According to transition-state theory on r2SCAN+rVV10, the reaction Al-N + NH3 → Al-NH2 + H-N of one molecule with one Al-N bond in amorphous-phase Al3O3N (one representative site: d(Al–N) = 1.92 Å, attacked Al neighbors 2 O + 2 N, leaving N neighbors 4 Al, ∠Al–N–Al = 100°, 101°, 113° from this bond) (remark: not checked against measurements; a learned potential made the glass; other bonds change too; may be several orders of magnitude too high; the search is unsure in glasses with a metal; rough, as the saddle's unstable mode wasn't resolved; includes a lasting rearrangement of the glass; no tunnelling or back reaction) has a log10 of the rate per bond in s⁻¹ (in equilibrium with the gas at 1 bar, 25 °C) of -54.1.

According to transition-state theory on r2SCAN+rVV10, the reaction Si-O + NH3 → Si-NH2 + H-O of one molecule with one Si-O bond in amorphous-phase Hf2Si2O5N2 (one representative bond, r = 1.59 Å, attacked atom Si (neighbors O ×4), leaving atom O (neighbors Si ×1, Hf ×1, bond angle 129°)) (remark: not checked against measurements; a learned potential made the glass; other bonds change too; may be several orders of magnitude too high; the search is unsure in glasses with a metal; the highest of 2 saddles; a higher saddle may lie on the way; no tunnelling or back reaction) has a log10 of the rate per bond in s⁻¹ (in equilibrium with the gas at 1 bar, 25 °C) of -47.5.

At the transition-state theory on r2SCAN+rVV10 level, the reaction Si-N + CH3OH → Si-OCH3 + H-N of one molecule with one Si-N bond in amorphous-phase Si2N2O (for one typical Si–N bond of length 1.69 Å, Si bound to 1 O and 3 N, departing N bound to 3 Si, Si–N–Si angles of 90° and 156° to this bond) (remark: not checked against measurements; a learned potential made the glass; other bonds change too; may be several orders of magnitude too high; the attacked bond doesn't fully break; no tunnelling or back reaction) shows a log10 of the rate per bond in s⁻¹ (in equilibrium with the gas at 1 bar, 25 °C) of -52.0.

According to transition-state theory on r2SCAN+rVV10, the reaction Si-O + NH3 → Si-NH2 + H-O of one molecule with one Si-O bond in amorphous-phase CaMgSi2O6 (breaking one 1.65 Å bond picked to give a low-energy product, where the target Si has 4 bonds to O and the outgoing O has 1 to Si and 2 to Mg, the breaking one meeting the others at 113° and 125°) (remark: not checked against measurements; a learned potential made the glass; other bonds change too; may be several orders of magnitude too high; the search is unsure in glasses with a metal; no tunnelling or back reaction) has a log10 of the rate per bond in s⁻¹ (in equilibrium with the gas at 1 bar, 25 °C) of -32.1.

According to transition-state theory on r2SCAN+rVV10, the reaction Se-Se + CH3OH → Se-OCH3 + H-Se of one molecule with one Se-Se bond in amorphous-phase GeSe2 (at one 2.38 Å bond picked for a low transition state, with the attacked Se bonded to 1 Ge and 1 Se, and the leaving Se to 1 Ge and 1 Se at an angle of 96° to the bond) (remark: not checked against measurements; a learned potential made the glass; a higher saddle may lie on the way; counted from a lower form of the glass; no tunnelling or back reaction) has a log10 of the rate per bond in s⁻¹ (in equilibrium with the gas at 1 bar, 400 °C) of -5.6 and a log10 of the rate per bond in s⁻¹ (in equilibrium with the gas at 1 bar, 900 °C) of -1.2.

According to transition-state theory on r2SCAN+rVV10, the reaction La-O + CH3OH → La-OCH3 + H-O of one molecule with one La-O bond in amorphous-phase LaAlO3 (one representative scissile bond (2.33 Å), attacked La centre bound to 7 O, leaving-group O bound to 1 Al and 2 La at 98° and 131° to the scissile bond) (remark: not checked against measurements; a learned potential made the glass; other bonds change too; may be several orders of magnitude too high; the search is unsure in glasses with a metal; the attacked bond doesn't fully break; includes a lasting rearrangement of the glass; a higher saddle may lie on the way; no tunnelling or back reaction) has a log10 of the rate per bond in s⁻¹ (in equilibrium with the gas at 1 bar, 25 °C) of -28.1.

At the transition-state theory on r2SCAN+rVV10 level, the reaction Al-O + NH3 → Al-NH2 + H-O of one molecule with one Al-O bond in amorphous Al2SiO5 (at one 1.7 Å bond picked for a low transition state, with the attacked Al bonded to 4 O, and the leaving O to 2 Al at an angle of 126° to the bond) (remark: not checked against measurements; a learned potential made the glass; other bonds change too; the search is unsure in glasses with a metal; the attacked bond doesn't fully break; no tunnelling or back reaction) shows a log10 of the rate per bond in s⁻¹ (in equilibrium with the gas at 1 bar, 400 °C) of 5.8 and a log10 of the rate per bond in s⁻¹ (in equilibrium with the gas at 1 bar, 900 °C) of 5.4.